First-principles data

When SrMnNiGe2 (space group I-4m2) is calculated with r2SCAN, the volume per atom is 19 A^3/atom.
We ran r2SCAN on Ca4Ag3Zn (space group Pmm2) and found that its volume per atom is 27 A^3/atom.
We ran r2SCAN on NaLiSb2S4 (space group C2) and found that its volume per atom is 23 A^3/atom.
We ran r2SCAN+rVV10 on K2Bi2SeS3 (space group P1) and found that its volume per atom is 30 A^3/atom.
When Tl2TiW3O12 (space group C2) is calculated with r2SCAN, the volume per atom is 15 A^3/atom.
We ran r2SCAN+U on Ag2Ni2RhO6 (space group C2/m) and found that its volume per atom is 13 A^3/atom.
When Ca4InGeN2 (space group Amm2) is calculated with r2SCAN, the volume per atom is 21 A^3/atom.
When K(NH3)2Cl (space group C2/c) is calculated with r2SCAN+rVV10, the volume per atom is 11 A^3/atom.
When La3Cu2In (space group P4/mmm) is calculated with r2SCAN, the volume per atom is 26 A^3/atom.
When Hf2Nb2Ru (space group I4/mmm) is calculated with r2SCAN, the volume per atom is 18 A^3/atom.
When Rb3Pa3HfSe8 (space group R-3m) is calculated with r2SCAN+rVV10, the volume per atom is 31 A^3/atom.
When Mo2Mn3Ni (space group P63/mmc) is calculated with r2SCAN, the volume per atom is 13 A^3/atom.
We ran r2SCAN on Pr3Rh4Pb13 (space group Pm-3n) and found that its volume per atom is 26 A^3/atom.
When Eu3Rh2H12 (space group P-3m1) is calculated with r2SCAN, the volume per atom is 11 A^3/atom.
We ran r2SCAN on ScTaC (space group Pmmn) and found that its volume per atom is 15 A^3/atom.
We ran r2SCAN on Ni2PdPt8 (space group C2/m) and found that its volume per atom is 15 A^3/atom.
When CuCmOTe (space group P4/nmm) is calculated with r2SCAN, the volume per atom is 19 A^3/atom.
We ran r2SCAN on CsSrIrH6 (space group P312) and found that its volume per atom is 18 A^3/atom.
When C14H14O3 (space group P-1) is calculated with r2SCAN+rVV10, the volume per atom is 8 A^3/atom.
We ran r2SCAN+U on Li4PuO5 (space group I4/m) and found that its volume per atom is 10 A^3/atom.
We ran r2SCAN on Ra2YbAmO6 (space group Fm-3m) and found that its volume per atom is 16 A^3/atom.
When Ba3Ir4Zn4 (space group I-43m) is calculated with r2SCAN, the volume per atom is 22 A^3/atom.
We ran r2SCAN on Y6Ag5Sb (space group Immm) and found that its volume per atom is 24 A^3/atom.
We ran r2SCAN+rVV10 on ScSe2 (space group P-1) and found that its volume per atom is 25 A^3/atom.